FePd (C2/m, No. 12); PBEsol; average distance from the Pd site to its 12 nearest neighbors 2.682 angstrom
Ni₈PtPd₃ (C2/m, No. 12); PBEsol; average distance from the Pd site to its 12 nearest neighbors 2.568 angstrom
Pd₂Co₃ (C2/m, No. 12); PBEsol; average distance from the Pd site to its 12 nearest neighbors 2.601 angstrom
Pd₃Fe₂Mn (P2/m, No. 10); PBE; average distance from the Pd site to its 12 nearest neighbors 2.725 angstrom
AgPd (Pm, No. 6); PBEsol; average distance from the Pd site to its 12 nearest neighbors 2.792 angstrom